Within PBE+U, Fe replacing Ga (next to 2 As and 2 Sb) in As2 Ga3 Sb1 (Imm2) (16.7% Fe) (remark: doubtful: the moment doesn't fit the electron count, so bands are partly filled on this k-mesh) is found to have a total magnetization of the cell of 4.185 Bohr magnetons and a largest atomic spin magnetic moment of 3.380 Bohr magnetons.
Within PBE+D4, a neutral Al interstitial in Al4 As3 Ga1 Sb2 (Cm) (30-atom cell) (remark: doubtful) is found to have a total magnetization of the cell of 0.000 Bohr magnetons and a largest atomic spin magnetic moment of 0.000 Bohr magnetons.
Within PBE+D4, a neutral vacant Au site in Au6 Cs4 S5 (P31m) (30-atom cell) is found to have a total magnetization of the cell of 1 Bohr magnetons and a largest atomic spin magnetic moment of 0.322 Bohr magnetons.
N substituting for O (site 1 of 3) in GeTi3O8 (C222) (12.5% N) was studied in PBE0, where its total magnetization of the cell equals 1 Bohr magnetons and its largest atomic spin magnetic moment equals 0.549 Bohr magnetons.